| Formula | Space group | System | Method | Result |
|---|---|---|---|---|
| orthorhombic ordered Sn0.25Ge0.5Si0.25O2 | Imm2 | pressurized to 4 GPa | rigid-ion Morse (force field) | volume 9.6 Å³/atom |
| trigonal TiHf2C3 | P-3m1 | - | PET-MAD-S 1.6 (machine-learned potential) | bulk modulus 222 GPa |